Simulation summary

## H interstitial near the SiO$_{2}$/Si(001) interface (model 3), bonded to 2 Si (charge +1) or 1 Si (charge -1), 8.3 Å into Si from interface 1
HSE06 results
remark: one site in one model; shallow levels aren't counted
q(E$_{F}$ = E$_{VBM}$), Si: 1 e
stable charge state at the Si CBM: -1 e